DFT results

Task: estimate the LAK on r2SCAN geometries result for an O atom (bonded to 1 In and 2 Ga; 2.90 Å from the defect) at interstitial H (charge +1; as a hydroxyl; nearest metals Zn at 2.4 Å, In at 2.6 Å, In at 2.9 Å, In at 3.1 Å and Ga at 3.2 Å) in amorphous InGaZnO4 of low density (5.24 g/cm³) (remark: such values missed their lab check; a learned potential made the glass).
Answer: electric quadrupole coupling constant C_Q of the O-17 nucleus 2.83 MHz